Formula	Symmetry	System	Theory	Remark	Result
MgPb4Se4S	Immm	-	r2SCAN	doubtful	average high-frequency dielectric constant 13.35; isotropically averaged refractive index n(λ → ∞) 3.654
Na3InP2	Ibam	-2% biaxial strain in the (001) plane	PBEsol	doubtful	average high-frequency dielectric constant 8.015; isotropically averaged refractive index n(λ → ∞) 2.831
CaHfN2	P4/nmm	-	LDA	-	average high-frequency dielectric constant 6.805; isotropically averaged refractive index n(λ → ∞) 2.609; signed birefringence (nε − nω) -0.019
ordered Mg0.5Cd0.5HfO3	Amm2	-	PBEsol	-	average high-frequency dielectric constant 4.807; isotropically averaged refractive index n(λ → ∞) 2.192
AcSCl	F-43m	-	r2SCAN	-	average high-frequency dielectric constant 4.323; isotropically averaged refractive index n(λ → ∞) 2.079; signed birefringence (nε − nω) 0.000
ordered In0.8Ga0.2P0.8As0.2	I-4m2	-	r2SCAN+D3(BJ)-ATM	doubtful	average high-frequency dielectric constant 10.14; isotropically averaged refractive index n(λ → ∞) 3.185
ordered Mg0.25Hg0.25Zn0.5Te0.5Se0.5	C2	-	r2SCAN	-	average high-frequency dielectric constant 7.255; isotropically averaged refractive index n(λ → ∞) 2.693
PbLaAuSeTe2	Cmcm	-	r2SCAN	doubtful	average high-frequency dielectric constant 13.75; isotropically averaged refractive index n(λ → ∞) 3.708
ordered GaSe0.75S1.25	P1	+1.2% biaxial strain in the (001) plane	PBEsol	doubtful	average high-frequency dielectric constant 8.525; isotropically averaged refractive index n(λ → ∞) 2.920
ScRhZn4	F-43m	+2.4% uniaxial strain along [001]	r2SCAN	doubtful	average high-frequency dielectric constant 28.09; isotropically averaged refractive index n(λ → ∞) 5.300
YInGaAlP4	Pm	-	PBEsol	doubtful	average high-frequency dielectric constant 10.23; isotropically averaged refractive index n(λ → ∞) 3.199
ordered AgPbBr0.5Cl2.5	Cm	-	PBEsol	-	average high-frequency dielectric constant 4.068; isotropically averaged refractive index n(λ → ∞) 2.017